The (110) face of tetragonal Pt8Pd in I4/mmm (17.6 Å slab) was studied in r²SCAN, where its ⟨d_NN⟩ equals 2.756 angstrom, its film thickness measured between the outermost atomic centers equals 15.61 angstrom and its smallest interatomic separation equals 2.734 angstrom.
Within HSE06, the (11-20) face of trigonal Pb2SnSeTe2 in P3m1 (4.4 Å slab) is found to have a ⟨d_NN⟩ of 2.893 angstrom, a film thickness measured between the outermost atomic centers of 2.211 angstrom and a smallest interatomic separation of 2.744 angstrom.
Within r²SCAN, the (100) surface of ZrTiAg in I4mm (9.3 Å film) is found to have a ⟨d_NN⟩ of 2.830 angstrom, a film thickness measured between the outermost atomic centers of 8.033 angstrom and a smallest interatomic separation of 2.749 angstrom.
Within r²SCAN, the (111) surface of Se in Pm-3m (12.9 Å film) is found to have a ⟨d_NN⟩ of 2.713 angstrom, a film thickness measured between the outermost atomic centers of 10.90 angstrom and a smallest interatomic separation of 2.674 angstrom.